* Mg2Cd4SSe5 (space group #6), neutral selenium vacancy defect (Vac(Se)) (site 3 of 5), relative to the pure elements, supercell of 48 atoms: HSE06 ΔEf 3.20 eV
* Rb2P3 (space group #69), neutral fluorine interstitial defect (F(i)), P-rich limit, 30-atom supercell: r2SCAN ΔEf -3.24 eV
* In8N3Sb5 (space group #8), neutral indium vacancy defect (Vac(In)) (site 1 of 8), relative to the pure elements, supercell of 48 atoms: SOGGA (remark: doubtful: it includes the strain energy of another functional's geometry) ΔEf 0.76 eV
* Ir2Ni4In2C (space group #123), neutral indium on the iridium site (In(Ir)), relative to the pure elements, supercell of 36 atoms: rev-vdW-DF2 (remark: doubtful: it includes the strain energy of another functional's geometry) ΔEf 1.64 eV